Formula  Space group  Case  Functional  Remark  Result
NbN (niobium nitride)  No. 225  shear plane (001), shear direction [100], remaining stresses zero  r2SCAN  in r2SCAN the structure is unstable, or nearly so, even before it's strained  shear stress (true) at 1.4% applied shear strain 0.93 GPa; shear stress (true) at 3.5% applied shear strain 2.63 GPa; shear stress (true) at 7% applied shear strain 5.28 GPa; shear stress (true) at 8.8% applied shear strain 6.20 GPa; shear stress (true) at 10.5% applied shear strain 6.92 GPa; shear stress (true) at 11% applied shear strain 6.96 GPa
BP  F-43m  in shear on (111) along [-1-12], other stresses relaxed  RPBE  -  shear stress (true) at 1.4% applied shear strain 2.06 GPa; shear stress (true) at 3.5% applied shear strain 5.24 GPa; shear stress (true) at 7% applied shear strain 10.8 GPa; shear stress (true) at 10.5% applied shear strain 16.4 GPa; shear stress (true) at 14% applied shear strain 22.1 GPa; shear stress (true) at 17.5% applied shear strain 27.5 GPa
PtAl2 (platinum dialuminide)  No. 225  fluorite phase, (111)[-1-12] shear deformation with the remaining strain components free to relax  PBEsol  past the first instability in r2SCAN  shear stress (true) at 10.5% applied shear strain 2.44 GPa; shear stress (true) at 12.2% applied shear strain 2.51 GPa; shear stress (true) at 13.1% applied shear strain 2.44 GPa; shear stress (true) at 14% applied shear strain 2.32 GPa
SiO2  P41212  α-cristobalite structure, in shear on (010) along [100], other stresses relaxed  r2SCAN  -  shear stress (true) at 21% applied shear strain 5.54 GPa; shear stress (true) at 24.5% applied shear strain 6.42 GPa; shear stress (true) at 28% applied shear strain 7.30 GPa; shear stress (true) at 31.5% applied shear strain 8.24 GPa; shear stress (true) at 35% applied shear strain 9.26 GPa; shear stress (true) at 38.5% applied shear strain 10.4 GPa